Calculated properties

When rhombohedral Mo1 Na1 O2 (R-3m) (spin-unpolarized) is calculated with r²SCAN, the energy of formation is -1.8 eV per atom.

We ran r2SCAN+U on triclinic Cu1 F7 Ti1 Tl1 (P-1) and found that its energy of formation is -2.8 eV per atom.

We ran r2SCAN+rVV10 on monoclinic (H3O)UO2(PO4)·3H2O (P21) and found that its energy of formation is -1.7 eV per atom. In experiments on UO2HPO4(H2O)4 (H-autunite), the formation enthalpy is -829.3 kcal/mol, or -1.712 eV/atom (298 K).

When cubic Cu1 Li2 Sn1 (F-43m) is calculated with r²SCAN, the energy of formation is -0.3 eV per atom.